Simulation summary

rev-vdW-DF2 gives a single ruthenium atom substituted into the copper lattice 2.1 Å beneath the (111) face a height of Ru above the clean surface's top atoms of -2.02 Å, a displacement of Ru from the lattice site of 0.04 Å, a distance from Ru to the nearest Cu of 2.54 Å, a Bader charge of Ru of -0.20 e and a largest displacement of a host atom of 0.04 Å.